Computed values

ordered Mg0.5Zn0.5O [R-3m]
functional: DFT-r2SCAN
formation enthalpy: -2.3 eV atom⁻¹

VMnB4 [Pmmm]
functional: MACE-MPA-0 (machine-learned potential)
formation enthalpy: -0.5 eV atom⁻¹